Computed values

| Formula | Symmetry | Case | Method | Remark | ¹⁷⁷Hf isotropic hyperfine parameter a_iso [MHz] | b(¹⁷⁷Hf) in A∥ = a + 2b [MHz] |
|---|---|---|---|---|---|---|
| monoclinic HfO2 | P21/c | B on Hf's site, charge +1, spin 1, about C1 symmetry, nucleus: Hf with 7 O at 2.03 to 2.20 Å, 4.39 Å from the atom with the most spin | PBEsol on HSE06 geometries | a lower, rearranged state exists; the isotropic part lacks core polarization | -10.4 | -0.33 |
| zircon-type hafnium silicate | - | Si_Hf defect, charge +2, spin 1, about C1 symmetry, nucleus: Hf with 8 O at 2.05 to 2.56 Å, 4.07 Å from the atom with the most spin | PBEsol on HSE06 geometries | a lower, rearranged state exists; the isotropic part lacks core polarization | -6.01 | 0.13 |
| HZO (HfZrO₄) | Pc, monoclinic | V_Zr defect, polar orthorhombic phase, Hf and Zr in alternate (001) planes, charge -1, spin 1/2, about C1 symmetry, nucleus: Hf with 7 O at 2.02 to 2.39 Å, 2.39 Å from the atom with the most spin | PBEsol on HSE06 geometries | the state is in doubt; the isotropic part lacks core polarization | -4.03 | 1.34 |